crystal & symmetry & case & theory & result \\
\hline
Li$_2$Mg$_4$Hf$_9$N$_{14}$ & P-3m1 & wavelength: 633, thickness: 10 & r2SCAN & lowest plasma energy ħω_p over all polarisations 0.02 eV; second-highest principal plasma energy divided by the highest 1; transparency bandwidth above the lowest plasmon energy 0.98 eV; reflectance (633 nm) 33 %; plasmonic figure of merit −ε′/ε″ at 633 nm 1.99; CIELAB lightness 47 \\
Mg$_2$ZnWN$_4$ & Pmn2$_1$ & - & PBEsol, static, by perturbation theory & zero-frequency second-order non-linear optical coefficient d of the powder 5.48 pm/V; maximum static SHG coefficient for parallel polarizations 6.34 pm/V \\
CaBC & P-6m2 & - & PBEsol & magnetic moment per atom 0.00 μ_B/atom \\
Ti$_4$O$_5$ & I4/m & - & r2SCAN & Fermi velocity (RMS average) 4.70 10⁵ m/s \\